Cs3Tl2In [C2/m] by DFT-PBE -> magnetic moment 0.00 μB/atom